Q: What does HISS give for an Ir substitutional (IrC) in cubic diamond (C) (N↑ − N↓ equivalent to 1 μB at q = 0 and 0 μB at q = -1)?
A: The ΔQ (0/-1) is 1.74 amu^½ Å and the largest atomic displacement between the 0 and -1 charge states is 0.12 angstrom.

Q: What does HSE06 hybrid DFT give for an Au-for-Ti substitution (AuTi) in antiferrodistortive TiSrO3 (N↑ − N↓ equivalent to 1 μB at q = -2 and 0 μB at q = -3) (remark: one charge is never the lowest (negative U); depends on the cell's size; may include a distortion of the host itself)?
A: The ΔQ (-2/-3) is 15.10 amu^½ Å and the largest atomic displacement between the -2 and -3 charge states is 0.91 angstrom.

Q: What does DD-r²SCAN give for a complex of a S substitutional and a Sn substitutional (SGe–SnGe) in Ge (N↑ − N↓ equivalent to 0 μB at q = +2 and 1 μB at q = +1)?
A: The ΔQ (+2/+1) is 1.21 amu^½ Å and the largest atomic displacement between the +2 and +1 charge states is 0.05 angstrom.

Q: What does r2SCAN meta-GGA give for Al on Zr's site in HfZrO4 (Pc) (net spin 2 μB at charge +1 and 1 μB at charge 0) (remark: the same atoms are lower as another defect; one charge would lose its carrier to a band)?
A: The ΔQ (+1/0) is 2.49 amu^½ Å and the largest atomic displacement between the +1 and 0 charge states is 0.13 angstrom.

Task: estimate the HSE06 hybrid DFT result for interstitial O in the near-interface region of the Al2SiO5/GaN(0001) system (interface 2: N-polar GaN (000-1) vs. amorphous Al2SiO5, site 4.6 Å inside the Al2SiO5, bonded to 2 Al + 1 O when charged 0, to 2 Al when charged -2) (remark: one site in one model; a metastable level; its depth differs with its charge; this method missed its lab check; includes rebonding).
Answer: ΔQ (0/-1) 10.9 amu^½ Å

Q: What does r2SCAN meta-GGA give for an Ag-for-Si substitution (AgSi) in alpha-quartz SiO2 (P3_221) (N↑ − N↓ equivalent to 2 μB at q = +1 and 1 μB at q = 0) (remark: the same atoms are lower as another defect; one charge would lose its carrier to a band)?
A: The ΔQ (+1/0) is 3.66 amu^½ Å and the largest atomic displacement between the +1 and 0 charge states is 0.27 angstrom.

Task: estimate the HSE06 hybrid DFT result for an Ir-for-Al substitution (IrAl) in AlN (N↑ − N↓ equivalent to 0 μB at q = +2 and 1 μB at q = +1).
Answer: ΔQ (+2/+1) 1.39 amu^½ Å and largest atomic displacement between the +2 and +1 charge states 0.13 angstrom

Q: What does r2SCAN meta-GGA give for a Cu-for-Ti substitution (CuTi) in rutile TiO2 (N↑ − N↓ equivalent to 1 μB at q = -2 and 0 μB at q = -3) (remark: depends on the cell's size)?
A: The ΔQ (-2/-3) is 1.34 amu^½ Å and the largest atomic displacement between the -2 and -3 charge states is 0.12 angstrom.

Task: estimate the HSE06 hybrid DFT result for O interstitial near the amorphous Al2O3/amorphous InGa3Zn2O8 interface (z = 6.9 Å into a-InGa3Zn2O8 (z = 0 at interface 2), nearest bonded atoms 2 O at q = +2, 1 Ga and 2 In at q = -2) (remark: one site in one model; includes a wider rearrangement of the stack; the defect moves or rebonds away from this site; its depth differs with its charge; this method missed its lab check; includes rebonding).
Answer: ΔQ (0/-2) 20.2 amu^½ Å

Q: What does r2SCAN meta-GGA give for a B-for-Be substitution (BBe) in wurtzite BeO (N↑ − N↓ equivalent to 1 μB at q = 0 and 0 μB at q = -1) (remark: one charge is never the lowest (negative U))?
A: The ΔQ (0/-1) is 1.56 amu^½ Å and the largest atomic displacement between the 0 and -1 charge states is 0.26 angstrom.

Q: What does HSE06 hybrid DFT give for a complex of a F-for-C substitution and a C vacancy (FC–VC) in 4H-SiC (P6_3mc) (one C(h) and one C(k) site, total magnetic moment 1 μB in charge state +2 and 0 μB in charge state +1, metastable configuration for charge +2) (remark: it has rearranged away from the named sites)?
A: The ΔQ (+2/+1) is 2.03 amu^½ Å and the largest atomic displacement between the +2 and +1 charge states is 0.23 angstrom.

Task: estimate the DD-r²SCAN result for a F vacancy (VF) in fluorite CaF2 (N↑ − N↓ equivalent to 0 μB at q = +1 and 1 μB at q = 0).
Answer: ΔQ (+1/0) 3.57 amu^½ Å and largest atomic displacement between the +1 and 0 charge states 0.24 angstrom

Q: What does DD-r²SCAN give for a complex of a B-for-Ga substitution and a N vacancy (BGa–VN) in GaN (overall spin moment 1 μB when the defect charge is +2, 0 μB when it is +1, metastable arrangement when it is +1) (remark: one charge is never the lowest (negative U))?
A: The ΔQ (+2/+1) is 3.81 amu^½ Å and the largest atomic displacement between the +2 and +1 charge states is 0.28 angstrom.

Q: What does HISS give for Sc on Si's site in Si2N2O (Cmc21) (net spin 1 μB at charge 0 and 0 μB at charge -1)?
A: The ΔQ (0/-1) is 2.06 amu^½ Å and the largest atomic displacement between the 0 and -1 charge states is 0.23 angstrom.

Task: estimate the DD-r²SCAN result for a Nb-for-Mg substitution (NbMg) in MgO (N↑ − N↓ equivalent to 2 μB at q = +1 and 3 μB at q = 0).
Answer: ΔQ (+1/0) 1.09 amu^½ Å and largest atomic displacement between the +1 and 0 charge states 0.10 angstrom

Task: estimate the HSE06 hybrid DFT result for H interstitial near the amorphous ZrO2/amorphous Al2O3 interface (distance to interface 2 = 1.9 Å, in a-ZrO2, CN(O) = 1 at q = +1, CN(Zr) = 2 at q = -1) (remark: one site in one model; this method missed its lab check; includes rebonding).
Answer: ΔQ (+1/-1) 9.2 amu^½ Å